Calculated properties

Q: What does PBEsol give for a neutral Si vacancy (site 1 of 3) in MoSi3C4 [P3m1, trigonal] (32 atoms/cell) (remark: doubtful: the average over energy may be far from the value at the Fermi level itself, and can even change the other way)?
A: The density of states within about 0.4 eV of the Fermi level is 0.282 states/eV per atom.

Task: estimate the PBEsol result for a (110) surface slab of Li (≈7 Å thick, Li → Ca substitution at the outermost Li sites).
Answer: work function 3.57 eV